Calculated properties

compound & space group & case & theory & remark & overall reaction energy per atom removed [eV] \\
\hline
amorphous form of HfOF₂ & - & reaction Hf* + 4 F* + 4 Zn(C2H5)2(g) → Hf vacancy + Hf(C2H5)4(g) + 4 ZnF(C2H5)(g) at a top Hf atom (originally bonded to 6 F), lateral cell area of 1.39 nm² & ωB97M-V//r²SCAN+rVV10 & r2SCAN+rVV10 missed its lab check on which materials etch; one site of one small amorphous model & 7.96 \\
(100)-oriented NiO with a clean surface & - & reaction Ni* + 2 HCl(g) + PMe3(g) → Ni vacancy holding 2 H + NiCl2(PMe3)(g) at a top Ni atom (originally bonded to 5 O), lateral cell area of 1.38 nm² & ωB97M-V//r²SCAN+rVV10 & not checked against measurements; a structure isn't fully relaxed; another spin state is close in energy & -0.48 \\
five-coordinate site of α-AlF₃(01-12) & - & reaction Al* + 3 F* + 3 H2O(g) → Al vacancy + Al(OH)3(g) + 3 HF(g) at a top Al atom (originally bonded to 5 F), lateral cell area of 1.92 nm² & ωB97M-V//r²SCAN+rVV10 & r2SCAN+rVV10 missed its lab check on which materials etch & 6.86 \\
CuCl(110) slab & - & reaction Cu* + Cl* + Htfac(g) → Cu vacancy + Cu(tfac)(g) + HCl(g) (tfac = trifluoroacetylacetonate) at a top Cu atom (originally bonded to 3 Cl), lateral cell area of 1.60 nm² & r²SCAN+rVV10 & this method missed its lab check on which materials etch; the whole slab distorted, so it may not be the real surface & 3.04 \\
(111)-oriented Cu₂O with a clean surface & - & reaction Cu* + CF3COOH(g) → Cu vacancy holding 1 H + Cu(CF3COO)(g) at a top Cu atom (originally bonded to 1 O), lateral cell area of 1.24 nm² & HSE06-D3(BJ)//r²SCAN+rVV10 & r2SCAN+rVV10 missed its lab check on which materials etch; its electronic state is in doubt & 2.92 \\
amorphous form of ZrF₄ & - & reaction Zr* + 4 F* + 2 HBr(g) → Zr vacancy + ZrF2Br2(g) + 2 HF(g) at a top Zr atom (originally bonded to 6 F), lateral cell area of 1.39 nm² & ωB97M-V//r²SCAN+rVV10 & r2SCAN+rVV10 missed its lab check on which materials etch; one site of one small amorphous model & 3.40 \\
SnF₄(001) slab & - & reaction Sn* + 4 F* + 3 Hacnac(g) → Sn vacancy + SnF(acnac)3(g) + 3 HF(g) (acnac = 4-iminopent-2-en-2-olate) at a top Sn atom (originally bonded to 6 F), lateral cell area of 1.65 nm² & r²SCAN+rVV10 & this method missed its lab check on which materials etch & 4.32 \\
La₂O₃(s) & P-3m1 & etch reaction 1/2 La2O3(s) + 3 HCl(g) + PMe3(g) → LaCl3(PMe3)(g) + 1.5 H2O(g) & r²SCAN+rVV10 & - & -0.76 \\